Computed values

Q: What does DD-PBE0 on HSE06 geometries give for a pair made of Si replacing Hf and Si replacing Hf in HfO2 (space group Pca2_1) (charge -1, spin 1/2, about C1 symmetry, nucleus: O with 2 Si at 1.69 to 1.81 Å and 1 Hf at 2.53 Å, 1.69 Å from the atom with the most spin) (remark: this charge is never the stable one; the electron may be partly the host's own)?
A: The isotropic hyperfine interaction with the oxygen-17 nucleus is -82.7 MHz, the ¹⁷O anisotropic hfi parameter (A∥ − a)/2 is -7.97 MHz and the spin density integrated over the atom's Voronoi cell is 0.054 electrons.